[r²SCAN] Nd2O3 (R-3): shear modulus of elasticity = 51 GPa, elastic modulus = 135 GPa
[r²SCAN] Ni2IrPt2Cu9Ga2 (P2/m), (21-2) surface (remark: on (21−2), next to Ir): dissociative adsorption barrier of gas-phase CH₄ (r2SCAN) = 0.32 eV, r2SCAN E_act for CH₄_ads dissociation = 0.40 eV, E_TS(CH₄ dissociation, r²SCAN) = 0.32 eV
[r²SCAN] AgTaTeO6 (P312): compression modulus = 81 GPa
[r²SCAN+rVV10] IrMg(110) surface (Pm3̄m): work function φ = 4.15 eV
[r²SCAN] Y3AlThGe3O14 (R-3m): atomic volume = 11.3 Å³/atom
[HSE06+D3] Cs4Li3MgAsTe3 (C2/m): calculated band gap E_g = 2.36 eV
[r²SCAN+rVV10] Rb2NaRuBr6 (P21/c): formation energy = -1.31 eV/atom
[r²SCANh] BiSb₃₁O₄₈ (P1): calculated band gap E_g = 3.24 eV
[r²SCAN+rVV10] Cm₃TaO₇ (Cmcm): energy separation to the next conduction band at the CBM = 0.28 eV, minimum energy spacing between the highest and second-highest valence bands near the band edge = 0.00 eV, smallest principal effective mass of holes = 18.15 mₑ, effective hole mass m_h* along the direction of largest mass = 39.62 mₑ, magnitude of the exchange splitting of the valence band edge = 0.00 eV, splitting between the top two valence bands at the VBM = 0.13 eV
[r²SCAN+D4] BSe(011) surface (Cmc2₁): surface energy = 0.41 J/m2
[GGA-PBEsol] V3IrAl2 (P6/mmm), (11-20) surface: surface energy = 2.47 J/m2
[r²SCAN] Al₁₃Ti₅Zr₂ (P4/mmm), H interstitial: binding energy of a single interstitial H atom = 1.02 eV, volume change on inserting one H atom = 0.1 Å^3, total magnetic moment of the cell with one extra H atom relative to the pristine cell = 0.12 μB